DFT results

[r2SCAN + SOC] PbSc2S4 [Pnma]: spin splitting of the valence band = 0.00 meV, valence-band linear Rashba/Dresselhaus spin-splitting coefficient = 0.00 eV Å, conduction-electron spin splitting = 0.00 meV, linear spin-splitting coefficient of the conduction band = 0.00 eV Å
[r2SCAN + SOC] BaPb2S3 [Immm]: spin splitting of the valence band = 0.00 meV, valence-band linear Rashba/Dresselhaus spin-splitting coefficient = 0.00 eV Å, conduction-electron spin splitting = 0.00 meV, linear spin-splitting coefficient of the conduction band = 0.00 eV Å